Computed values

Formula; Case; Functional; Remark; ⁶⁷Zn NQCC (C_Q) [MHz]
non-crystalline In-Zn oxide of metal composition In:Zn = 1:1; "Zn atom (bonded to 4 O; 2.88 Å from the defect) at interstitial H (charge -1; as a hydroxyl; nearest metals Zn at 2.4 Å, Zn at 2.6 Å, Zn at 2.7 Å, Zn at 2.7 Å and Zn at 2.9 Å)"; HSE06 on r²SCAN geometries; "such values missed their lab check; a learned potential made the glass; it may ionize in a larger cell; metals trap two of the electrons, and in HSE06 such forms are almost never as stable as charge +1; includes a lasting rearrangement of the glass"; -16.7
a-InGaZnO4 (cooling rate 270 K/ps); "Zn atom (bonded to 4 O; to 5 O without the defect; 2.36 Å from the defect) at an O vacancy (charge +2; the missing O was bonded to 2 In and 2 Zn; nearest metals In at 2.4 Å, Zn at 2.4 Å, In at 2.4 Å, Zn at 2.5 Å and Zn at 3.2 Å)"; HSE06 on r²SCAN geometries; "such values missed their lab check; a learned potential made the glass"; 20.7